Computed values

r2SCAN meta-GGA gives a Si-for-B substitution complexed with an O-for-N substitution in h-boron nitride (at the measured lattice, charge -2, C1 symmetry, atom: the defect's O, with 2 B as neighbours) a B–O–B bond angle of 139 degrees.